Task: estimate the r²SCAN+D3(BJ) result for ruthenium tribromide (space group P6$_{3}$/mcm, #193) (-2.4% equibiaxial strain in (0001)).
Answer: strain along the (0001) plane normal 0.556 %

Task: estimate the r2SCAN result for BaTiTe$_{3}$ (space group P6$_{3}$/mmc, #194) (+1% equibiaxial strain in (0001)).
Answer: strain along the (0001) plane normal -0.572 %